Computed values

r2SCANh predicts that Sn8Zn15GeO32 (space group C2/m, #12) has a computed bandgap of 1.10 eV. DFT (r2SCAN) gives PbAg2P2 (space group Cmcm, #63) a volumetric mass density of 7.41 g/cm³, a ΔE vs. competing phases of 99 meV/atom and a Fermi-level density of states of 0.41 per eV per atom. hybrid DFT (HSE06) gives BiAg2IClF3 (space group P-1, #2) a magnetic moment per atom of 0.00 Bohr magnetons per atom. hybrid DFT (HSE06) predicts that GeSi7 (space group Pmn21, #31) has a magnetic moment per atom of 0.00 Bohr magnetons per atom. DFT (r2SCAN) predicts that a neutral Se vacancy in Pd7Se2 (space group P21/c) has a total magnetic moment change ΔM upon vacancy formation of 0.00 μB. DFT (r2SCAN) predicts that HfGdLa2O5N (space group Cmc21, #36) has a magnetic moment per atom of 0.00 Bohr magnetons per atom. r2SCAN+rVV10 gives SnCd4Mg10Te16 (space group Pma2, #28) a bulk elastic modulus of 35 GPa. DFT (r2SCAN) predicts that SrFeIr3In2Ge4 (space group Cm) has a ΔHf of -0.41 eV/atom. r2SCAN+rVV10 predicts that the (001) surface of Sn6Ga2Hg3I14Br2Cl8 (space group P-1, #2) has a semi-local DFT ionization potential (IP) of 7.62 eV and an electron affinity at the semilocal level of 5.57 eV. DFT (r2SCAN) gives interstitial H in ZnAl2O4 spinel (space group Fd-3m) a net spin moment change of the simulation cell after inserting one hydrogen atom of 1 μB. DFT (r2SCAN) predicts that Fe4MnSi3 (space group Cmcm, #63) has a bulk elastic modulus of 177 GPa. hybrid DFT (HSE06) gives Ho4GaSbS9 (space group Aea2) (remark: 4f levels left out) a computed bandgap of 3.16 eV. HSE06 (on a learned potential's structures, which DFT didn't relax again where its forces were small, with any size correction from that potential's own relaxations, and in HSE06's lattice) gives Ba2SrSc2WO9 (space group P-3m1) (ion: H, by: interstitial, directions: 1) a lowest barrier to long-range interstitial H migration with the HSE06 hybrid functional of 0.33 eV. r2SCAN+U predicts that the (001) surface of GaCuSrTeO6 (space group P-1, #2) has an ionization potential (IP) of 5.36 eV. r2SCANh gives AlLa2N3 (space group C2/c, #15) a ΔHf of -1.60 eV/atom. DFT (r2SCAN) predicts that interstitial H in ZrWC2 (space group R-3m) (remark: in a cell of 12 atoms) has a binding energy (BE) of one additional H atom of -1.27 eV and an excess volume of the cell with one added H atom over the pristine cell of 5.7 Å3. DFT (r2SCAN) gives NbHf5C6 (space group C2/m, #12) a volumetric mass density of 11.95 g/cm³, a ΔE vs. competing phases of -4 meV/atom, an atomisation energy per atom of 8.02 eV/atom and a Fermi-level density of states of 0.16 per eV per atom. DFT (r2SCAN) predicts that Al3HgLiSi3O12 (space group P63, #173) has a bulk elastic modulus of 57 GPa. r2SCAN+rVV10 gives BiW2Ta14 (space group I4/mmm, #139) (spin-unpolarized) a computed bandgap of 0.00 eV. r2SCAN+rVV10 gives Ti6NaB10Sb2 (space group P-3m1, #164) a volumetric mass density of 5.24 g/cm³, a ΔE vs. competing phases of 84 meV/atom, an atomisation energy per atom of 6.14 eV/atom and a Fermi-level density of states of 0.27 per eV per atom. DFT (r2SCAN) predicts that PtHf4C3 (space group P63/mmc, #194) has a volume per atom of 14.1 Å³/atom. r2SCAN+U gives MnNi37O38 (space group R-3, #148) an elastic shear modulus of 106 GPa and a Young's modulus E of 273 GPa. DFT (r2SCAN) gives AlNiHf (space group Imma, #74) a bulk elastic modulus of 154 GPa. r2SCAN+rVV10 predicts that AlLi4CsAs2S (space group Ibam, #72) has a bulk elastic modulus of 31 GPa.